DFT results

Q: What does PBEsol give for rhombohedral AgCuCl6 (R-3, rhombohedral) (at p = 4.5 GPa)?
A: The density of electronic states g(E) within roughly 0.2 eV on either side of the Fermi level is 0.944 states/eV per atom.

Q: What does HSE06 give for Ti6RhPd (Pm-3) (remark: doubtful: the average over energy may be far from the value at the Fermi level itself, and can even change the other way)?
A: The density of electronic states g(E) within roughly 0.2 eV on either side of the Fermi level is 1.016 states/eV per atom.

Task: estimate the SCAN result for cubic Co2NiAl (Fm-3m, cubic) (+0.8% uniaxial strain parallel to [111]).
Answer: density of electronic states g(E) within roughly 0.2 eV on either side of the Fermi level 0.341 states/eV per atom, Fermi velocity averaged over the Fermi surface 4.875 10⁵ m/s, spin polarization ratio near the Fermi energy 15.60 % and maximum site-projected spin moment 1.247 μ_B

Task: estimate the PBEsol result for cubic TiIrCuIn (F-43m, cubic) (biaxial ε∥ = +0.8%, (111) plane).
Answer: density of electronic states g(E) within roughly 0.2 eV on either side of the Fermi level 0.857 states/eV per atom, Fermi velocity averaged over the Fermi surface 2.835 10⁵ m/s, strain-induced change in total energy 1.542 meV/atom and mean biaxial stress (tension positive) 2.144 GPa

Task: estimate the LAK result for Pd2AuBi4 (R-3m) (at 3 GPa).
Answer: density of electronic states g(E) within roughly 0.2 eV on either side of the Fermi level 0.351 states/eV per atom

Task: estimate the LDA result for Ti3S4Te2 (P-3m1).
Answer: density of electronic states g(E) within roughly 0.2 eV on either side of the Fermi level 0.401 states/eV per atom

Task: estimate the TPSS result for orthorhombic chrome carbide (Cmcm, orthorhombic) (+1.2% uniaxial strain parallel to [010]).
Answer: density of electronic states g(E) within roughly 0.2 eV on either side of the Fermi level 0.723 states/eV per atom

Q: What does WC give for tetragonal Hf2FeIn (P4/mmm, tetragonal)?
A: The density of electronic states g(E) within roughly 0.2 eV on either side of the Fermi level is 0.726 states/eV per atom, the Fermi velocity averaged over the Fermi surface is 3.221 10⁵ m/s, the spin polarization ratio near the Fermi energy is 26.00 % and the maximum site-projected spin moment is 0.907 μ_B.